First-principles data

At the CCSD(T) with measured sublimation enthalpies level, the reaction RhCl(CO)2(g) → Rh(s) + 1/2 Cl2(g) + 2 CO(g) shows a ΔH(298 K) of reaction of 0.54 eV.

At the ωB97M-V with measured sublimation enthalpies level, the reaction MoO2F2(g) + 2 H2(g) + 2/3 NH3(g) → Mo(s) + 1/3 N2(g) + 2 H2O(g) + 2 HF(g) (remark: this method missed its lab check) shows a ΔH(298 K) of reaction of -0.79 eV.

At the ωB97M-V with measured sublimation enthalpies level, the reaction RuCp2(g) + 6 O3(g) → Ru(s) + 8 CO2(g) + 2 CO(g) + 5 H2(g) (remark: this method missed its lab check) shows a ΔH(298 K) of reaction of -47.89 eV.

According to CCSD(T) with measured sublimation enthalpies, the reaction IrH(CO)4(g) → Ir(s) + 4 CO(g) + 1/2 H2(g) has a ΔH(298 K) of reaction of 1.64 eV.

At the ωB97M(2) with measured sublimation enthalpies and rev-vdW-DF2's formation energy of the solid level, the reaction Mo((CH3)3CN)2(N(CH3)2)2(g) + 4 SiH2I2(g) → MoSi2(s) + 2 CH3C(CH2)CH3(g) + 2 SiI4(g) + 2 CH3NCH2(g) + 6 H2(g) + N2(g) (remark: the same calculation in ωB97M-V missed its lab check) shows a ΔH(298 K) of reaction of 0.85 eV.

According to ωB97M(2) with measured sublimation enthalpies and rev-vdW-DF2's formation energy of the solid, the reaction Ti(N(CH3)2)4(g) + 4 SiHCl3(g) → TiSi2(s) + 2 SiCl4(g) + 4 CH3NCH2(g) + 2 H2(g) + 4 HCl(g) (remark: the same calculation in ωB97M-V missed its lab check) has a ΔH(298 K) of reaction of 7.00 eV.

At the ωB97M(2) with measured sublimation enthalpies and rev-vdW-DF2's formation energy of the solid level, the overall reaction Nb(CH3O)5(g) + (2/3) Si3H8(g) = NbSi2(s) + 5 CO(g) + (61/6) H2(g) (remark: the same calculation in ωB97M-V missed its lab check) shows a ΔH(298 K) of reaction of 5.55 eV.

According to ωB97M-V with measured sublimation enthalpies and rev-vdW-DF2's formation energy of the solid, the reaction Ni(Me-amd)2(g) + 3 SiH2Cl2(g) → NiSi(s) + 2 CH3NC(CH3)NCH2(g) + 2 SiHCl3(g) + 3 H2(g) (Me-amd: N,N'-dimethylacetamidinate) (remark: this method missed its lab check) has a ΔH(298 K) of reaction of 0.11 eV.

At the CCSD(T) with measured sublimation enthalpies and rev-vdW-DF2's formation energy of the solid level, the reaction Ti(CH3)2Cp2(g) + 7/2 [AlI3]2(g) + 17/2 H2(g) → Al3Ti(s) + 2 AlCp(g) + 2 Al(CH3)I2(g) + 17 HI(g) shows a ΔH(298 K) of reaction of 21.34 eV.

According to CCSD(T) with measured sublimation enthalpies and rev-vdW-DF2's formation energy of the solid, the reaction TaCp(CO)4(g) + 2 SiHCl3(g) + 9/2 H2(g) → TaSi2(s) + 5/2 C2H4(g) + 4 CO(g) + 6 HCl(g) has a ΔH(298 K) of reaction of 5.13 eV.